Computed values

* GeI2 (R-3m), 2D form, 2 layers: rVV10 reciprocal of the direction-averaged inverse hole effective mass 1.103 m0
* KRbSn2SO2 (C2/m): DFT-r2SCAN reciprocal of the direction-averaged inverse hole effective mass 0.175 m0
* PdSe6I2 (P-1): DFT (LDA) reciprocal of the direction-averaged inverse hole effective mass 1.051 m0
* Ge2Mg2SeS2Te (Cm): M11-L reciprocal of the direction-averaged inverse hole effective mass 0.468 m0, median optical transition energy E_med 4.240 eV